First-principles data

Crystal  Space group  Method  Result
AcAgCsBr5  C2/c, no. 15  r2SCAN+rVV10  5p-projected electron count per Cs site in the occupied bands 6.0; mean energy of the filled cesium 5p states measured from the valence band edge -6.94 eV; 4d-projected electron count per Ag site in the occupied bands 9.9; mean energy of the filled silver 4d states measured from the valence band edge -1.72 eV; 6d-projected electron count per Ac site in the occupied bands 1.6; 5f-projected electron count per Ac site in the occupied bands 0.4
NaBC6H3F5  P21, no. 4  r2SCAN+rVV10  2p-projected electron count per B site in the occupied bands 2.7; mean energy of the filled boron 2p states measured from the valence band edge -2.42 eV; 2p-projected electron count per C site in the occupied bands 2.4; mean energy of the filled carbon 2p states measured from the valence band edge -5.40 eV; 1s-projected electron count per H site in the occupied bands 1.0; mean energy of the filled hydrogen 1s states measured from the valence band edge -3.42 eV
C10H9O3N2Cl·H2O  P1, no. 1  r2SCAN+rVV10  2p-projected electron count per C site in the occupied bands 2.6; mean energy of the filled carbon 2p states measured from the valence band edge -4.70 eV; 1s-projected electron count per H site in the occupied bands 0.6; mean energy of the filled hydrogen 1s states measured from the valence band edge -5.76 eV; 2p-projected electron count per O site in the occupied bands 4.8; mean energy of the filled oxygen 2p states measured from the valence band edge -3.54 eV
RhCoMg2As2  Ibam, no. 72  r2SCAN  4p-projected electron count per As site in the occupied bands 4.2; barycentre of the filled part of the As 4p band referenced to the Fermi energy -4.21 eV
Mg2Si5N8  Cc, no. 9  r2SCAN  3p-projected electron count per Si site in the occupied bands 1.1; mean energy of the filled silicon 3p states measured from the valence band edge -4.93 eV; 2p-projected electron count per N site in the occupied bands 4.7; mean energy of the filled nitrogen 2p states measured from the valence band edge -3.36 eV
diantimony tritelluride (Sb2Te3)  Fdd2, no. 43  r2SCAN+rVV10  5s-projected electron count per Sb site in the occupied bands 1.9; barycentre of the filled part of the Sb 5s band referenced to the Fermi energy -9.15 eV; 5p-projected electron count per Sb site in the occupied bands 2.8; 5s-projected electron count per Te site in the occupied bands 1.9; barycentre of the filled part of the Te 5s band referenced to the Fermi energy -11.16 eV; 5p-projected electron count per Te site in the occupied bands 4.2
Bi5FrS8  C2/m, no. 12  r2SCAN+rVV10  6s-projected electron count per Bi site in the occupied bands 2.0; mean energy of the filled bismuth 6s states measured from the valence band edge -9.93 eV; 6p-projected electron count per Bi site in the occupied bands 2.2; 3p-projected electron count per S site in the occupied bands 4.7; mean energy of the filled sulfur 3p states measured from the valence band edge -2.21 eV
LaNi9Si2  I41/amd  r2SCAN  5d-projected electron count per La site in the occupied bands 2.4; barycentre of the filled part of the La 5d band referenced to the Fermi energy -2.90 eV; 4f-projected electron count per La site in the occupied bands 0.2; barycentre of the filled part of the La 4f band referenced to the Fermi energy -1.87 eV; 3d-projected electron count per Ni site in the occupied bands 8.9; barycentre of the filled part of the Ni 3d band referenced to the Fermi energy -1.96 eV
Ag2NiLa2  C2/m, no. 12  r2SCAN  4d-projected electron count per Ag site in the occupied bands 9.7; barycentre of the filled part of the Ag 4d band referenced to the Fermi energy -5.21 eV
Ga3Ru4Zr2  C2/m, no. 12  r2SCAN  4p-projected electron count per Ga site in the occupied bands 2.2; barycentre of the filled part of the Ga 4p band referenced to the Fermi energy -3.67 eV
RbKAu2Te2  P-3m1  r2SCAN+rVV10  4p-projected electron count per Rb site in the occupied bands 6.0; barycentre of the filled part of the Rb 4p band referenced to the Fermi energy -11.92 eV; 3p-projected electron count per K site in the occupied bands 6.0; barycentre of the filled part of the K 3p band referenced to the Fermi energy -14.64 eV; 5d-projected electron count per Au site in the occupied bands 9.8; barycentre of the filled part of the Au 5d band referenced to the Fermi energy -4.39 eV
Fr(NH3)2NH2  C2221  r2SCAN+rVV10  2p-projected electron count per N site in the occupied bands 4.4; mean energy of the filled nitrogen 2p states measured from the valence band edge -4.57 eV; 1s-projected electron count per H site in the occupied bands 0.5; mean energy of the filled hydrogen 1s states measured from the valence band edge -7.04 eV
CuNi2P2O8  P21/c, no. 14  r2SCAN+U  3d-projected electron count per Cu site in the occupied bands 9.2; mean energy of the filled copper 3d states measured from the valence band edge -1.77 eV; 3d-projected electron count per Ni site in the occupied bands 8.2; mean energy of the filled nickel 3d states measured from the valence band edge -2.79 eV; 3p-projected electron count per P site in the occupied bands 1.0; mean energy of the filled phosphorus 3p states measured from the valence band edge -5.79 eV
Ga2RuMgSc4  R-3m, no. 166  r2SCAN  3d-projected electron count per Sc site in the occupied bands 1.9; barycentre of the filled part of the Sc 3d band referenced to the Fermi energy -1.81 eV; 4d-projected electron count per Ru site in the occupied bands 7.5; barycentre of the filled part of the Ru 4d band referenced to the Fermi energy -2.24 eV; 4s-projected electron count per Ga site in the occupied bands 1.3; barycentre of the filled part of the Ga 4s band referenced to the Fermi energy -6.75 eV
TiPbLi2O4  Pmn21, no. 31  r2SCAN  2p-projected electron count per O site in the occupied bands 5.0; mean energy of the filled oxygen 2p states measured from the valence band edge -2.23 eV
IrTe2Cl  R3m  r2SCAN+rVV10  5d-projected electron count per Ir site in the occupied bands 8.0; mean energy of the filled iridium 5d states measured from the valence band edge -2.98 eV; 5s-projected electron count per Te site in the occupied bands 1.8; mean energy of the filled tellurium 5s states measured from the valence band edge -11.65 eV; 5p-projected electron count per Te site in the occupied bands 3.9; mean energy of the filled tellurium 5p states measured from the valence band edge -3.74 eV
IrMgGd2O6  P21/c, no. 14  r2SCAN  5d-projected electron count per Gd site in the occupied bands 1.2; mean energy of the filled gadolinium 5d states measured from the valence band edge -4.41 eV; 4f-projected electron count per Gd site in the occupied bands 7.1; mean energy of the filled gadolinium 4f states measured from the valence band edge -3.93 eV; 5d-projected electron count per Ir site in the occupied bands 6.7; mean energy of the filled iridium 5d states measured from the valence band edge -3.59 eV
Cr2MoSi  Ama2, no. 40  r2SCAN  4d-projected electron count per Mo site in the occupied bands 5.4; barycentre of the filled part of the Mo 4d band referenced to the Fermi energy -3.16 eV; 3d-projected electron count per Cr site in the occupied bands 5.2; barycentre of the filled part of the Cr 3d band referenced to the Fermi energy -2.42 eV; 3p-projected electron count per Si site in the occupied bands 2.9; barycentre of the filled part of the Si 3p band referenced to the Fermi energy -4.39 eV
Gd4Si2O7S3  I41/amd  r2SCAN  2p-projected electron count per O site in the occupied bands 5.0; mean energy of the filled oxygen 2p states measured from the valence band edge -4.56 eV; 3p-projected electron count per S site in the occupied bands 4.8; mean energy of the filled sulfur 3p states measured from the valence band edge -1.61 eV
K6GaAs3  P21/m  r2SCAN+rVV10  3p-projected electron count per K site in the occupied bands 6.0; mean energy of the filled potassium 3p states measured from the valence band edge -14.97 eV; 4s-projected electron count per Ga site in the occupied bands 1.1; mean energy of the filled gallium 4s states measured from the valence band edge -6.56 eV; 4p-projected electron count per Ga site in the occupied bands 2.1; 4s-projected electron count per As site in the occupied bands 1.7
CuMnIn2Se4  I-42m  r2SCAN+rVV10  3d-projected electron count per Cu site in the occupied bands 9.8; barycentre of the filled part of the Cu 3d band referenced to the Fermi energy -2.89 eV; 3d-projected electron count per Mn site in the occupied bands 5.4; barycentre of the filled part of the Mn 3d band referenced to the Fermi energy -4.19 eV; 5s-projected electron count per In site in the occupied bands 1.2; barycentre of the filled part of the In 5s band referenced to the Fermi energy -6.48 eV
C32H22CuF2N6S4  C2/m, no. 12  r2SCAN+rVV10  1s-projected electron count per H site in the occupied bands 0.6; mean energy of the filled hydrogen 1s states measured from the valence band edge -7.08 eV; 3p-projected electron count per S site in the occupied bands 4.4; mean energy of the filled sulfur 3p states measured from the valence band edge -2.98 eV; 2p-projected electron count per F site in the occupied bands 5.1; mean energy of the filled fluorine 2p states measured from the valence band edge -7.17 eV
Ce4GePo3  I4/mmm, no. 139  r2SCAN+rVV10  4p-projected electron count per Ge site in the occupied bands 3.1; barycentre of the filled part of the Ge 4p band referenced to the Fermi energy -1.54 eV; 6p-projected electron count per Po site in the occupied bands 4.3; barycentre of the filled part of the Po 6p band referenced to the Fermi energy -3.71 eV
Mg3La2Ca2  Cmmm, no. 65  r2SCAN  5d-projected electron count per La site in the occupied bands 2.9; barycentre of the filled part of the La 5d band referenced to the Fermi energy -1.15 eV; 4f-projected electron count per La site in the occupied bands 0.1; barycentre of the filled part of the La 4f band referenced to the Fermi energy -0.65 eV
NpPO4  P21/c, no. 14  r2SCAN+U  6d-projected electron count per Np site in the occupied bands 1.1; mean energy of the filled neptunium 6d states measured from the valence band edge -5.95 eV; 5f-projected electron count per Np site in the occupied bands 4.2; mean energy of the filled neptunium 5f states measured from the valence band edge -0.20 eV; 3p-projected electron count per P site in the occupied bands 1.0; mean energy of the filled phosphorus 3p states measured from the valence band edge -7.58 eV
Au6Ag3Pd2  C2/m, no. 12  r2SCAN  4d-projected electron count per Pd site in the occupied bands 9.5; barycentre of the filled part of the Pd 4d band referenced to the Fermi energy -2.16 eV; 4d-projected electron count per Ag site in the occupied bands 9.9; barycentre of the filled part of the Ag 4d band referenced to the Fermi energy -4.54 eV; 5d-projected electron count per Au site in the occupied bands 9.8; barycentre of the filled part of the Au 5d band referenced to the Fermi energy -4.24 eV
CsMgMnCl6  C2  r2SCAN+U+rVV10  5p-projected electron count per Cs site in the occupied bands 6.0; mean energy of the filled cesium 5p states measured from the valence band edge -6.58 eV; 3d-projected electron count per Mn site in the occupied bands 5.0; mean energy of the filled manganese 3d states measured from the valence band edge -3.76 eV; 3p-projected electron count per Cl site in the occupied bands 5.6; mean energy of the filled chlorine 3p states measured from the valence band edge -2.02 eV
Pt5ZrSi  P4/mmm, no. 123  r2SCAN  4d-projected electron count per Zr site in the occupied bands 2.9; barycentre of the filled part of the Zr 4d band referenced to the Fermi energy -4.31 eV; 5d-projected electron count per Pt site in the occupied bands 9.0; barycentre of the filled part of the Pt 5d band referenced to the Fermi energy -4.28 eV; 3p-projected electron count per Si site in the occupied bands 2.9; barycentre of the filled part of the Si 3p band referenced to the Fermi energy -5.63 eV
Ir3Ba4O10  P21/c, no. 14  r2SCAN  5p-projected electron count per Ba site in the occupied bands 5.9; barycentre of the filled part of the Ba 5p band referenced to the Fermi energy -12.19 eV; 5d-projected electron count per Ir site in the occupied bands 6.7; barycentre of the filled part of the Ir 5d band referenced to the Fermi energy -3.87 eV; 2p-projected electron count per O site in the occupied bands 5.0; barycentre of the filled part of the O 2p band referenced to the Fermi energy -3.89 eV
Gd2Si4CN6  P21/c  r2SCAN  2p-projected electron count per C site in the occupied bands 3.8; mean energy of the filled carbon 2p states measured from the valence band edge -3.00 eV; 2p-projected electron count per N site in the occupied bands 4.4; mean energy of the filled nitrogen 2p states measured from the valence band edge -2.75 eV
SnMg4Sr2Ge3  P-4m2, no. 115  r2SCAN  5s-projected electron count per Sn site in the occupied bands 1.7; barycentre of the filled part of the Sn 5s band referenced to the Fermi energy -7.36 eV; 5p-projected electron count per Sn site in the occupied bands 3.5; barycentre of the filled part of the Sn 5p band referenced to the Fermi energy -2.49 eV; 4s-projected electron count per Ge site in the occupied bands 1.7; barycentre of the filled part of the Ge 4s band referenced to the Fermi energy -8.19 eV
C14H10O6U  C2/m, no. 12  r2SCAN+rVV10  2p-projected electron count per C site in the occupied bands 2.7; mean energy of the filled carbon 2p states measured from the valence band edge -4.27 eV; 2p-projected electron count per O site in the occupied bands 4.5; mean energy of the filled oxygen 2p states measured from the valence band edge -3.34 eV